{"compound": "Hg(AsF₆)Br", "space_group": "P1, No. 1", "method": "r²SCAN+rVV10", "field gradient Vzz (Hg) [×10²¹ V/m²]": -30.9, "field gradient's asymmetry (Hg)": 0.28, "quadrupole coupling size (Hg) [MHz]": 289, "highest NQR line (Hg) [MHz]": 146}
{"compound": "NbCrNi₆", "space_group": "Pmm2, No. 25", "method": "r²SCAN+SOC", "magnetic anisotropy constant [MJ/m³]": 0.072, "magnetic anisotropy energy [meV per magnetic atom]": 0.041}
{"compound": "NaSr₂AmTi₄O₁₂", "space_group": "P-42m, No. 111", "method": "hybrid DFT (HSE06)", "calculated least direct gap [eV]": 3.00}
{"compound": "CdAl₄P₄Se", "space_group": "R3m, No. 160", "method": "HSE06+SOC", "undoped carriers of each sign (900 K) [per cm³]": 1.2e+14}